Computed values

1. Rh (Fm-3m), interstitial C, in the lowest form on its migration path: r2SCAN (remark: the same calculation in PBEsol missed its lab check) relaxation volume 8.1 Å³
2. gaseous GaH(NH3), name: amminehydridogallium: PBE0-D3(BJ)//ωB97X-D3(BJ) (remark: not checked against measurements) vertical ionization energy 7.22 eV, adiabatic ionization energy 6.91 eV
3. pristine (110) facet of rutile-type TiO2, N atom (in C6H18HfN3; bonded to 2 C and Hf; N-C 1.45 Å, N-Hf 2.04 Å) of the adsorbed product of the step Hf(NMe2)4 → Hf(NMe2)3* + NMe2*, coverage = 0.87/nm2: PBEsol ΔSCF on r²SCAN+rVV10 geometries (remark: its lab check passed, but had no case like this; the product may have lower forms) core-level N 1s binding energy (from the vacuum level of the adsorbate-free surface, calibrated to one measured line) 403.55 eV
4. amorphous InGaZnO4, O atom (bonded to 3 Ga at 1.84 to 1.96 Å), defect-free, quenched sample 7: LAK on r²SCAN geometries (remark: such values missed their lab check; a learned potential made the glass) quadrupole coupling C_Q of ¹⁷O 4.53 MHz
5. gas-phase abstraction Ir(EtCp)(chd) + CH3 → Ir(cyclo[CH2CHCHCHCHCH])(EtCp) + CH4, chd: 1,3-cyclohexadiene: transition-state theory with Eckart tunneling on PW6B95-D3(BJ)//ωB97X-D3(BJ) (remark: not checked against measurements) log10 of the rate constant in cm³ molecule⁻¹ s⁻¹ (100 °C, high-pressure limit) -16.4, log10 of the rate constant in cm³ molecule⁻¹ s⁻¹ (200 °C, high-pressure limit) -15.8, log10 of the rate constant in cm³ molecule⁻¹ s⁻¹ (300 °C, high-pressure limit) -15.4, log10 of the rate constant in cm³ molecule⁻¹ s⁻¹ (400 °C, high-pressure limit) -15.1
6. pentatitanium trisilicide (P63/mcm), Ti_Si-V_Si pair: r2SCAN (remark: not checked against measurements; uses lower magnetic states in which it wasn't relaxed) migration volume (along c) 2.3 Å³, Vineyard attempt frequency (along c) 62 THz, magnitude of the saddle's imaginary frequency (along c) 4.8 THz
7. electron-induced loss of a singly charged iodine cation from gas-phase BaI2 leaving neutral BaI and 2 free electrons: B2GP-PLYP-D3(BJ)//ωB97X-D3(BJ) (remark: not checked against measurements) thermochemical threshold energy at 0 K 13.92 eV
8. an isolated pair of neutral K and As atoms, lowest electronic state found, relative to the separate atoms: scalar-relativistic ωB97M-V (remark: not checked against measurements) interaction energy (1.1 Å apart) 74.80 eV, interaction energy (1.2 Å apart) 49.45 eV, interaction energy (1.3 Å apart) 32.81 eV, interaction energy (1.4 Å apart) 21.94 eV, interaction energy (1.5 Å apart) 14.83 eV, interaction energy (1.6 Å apart) 10.13 eV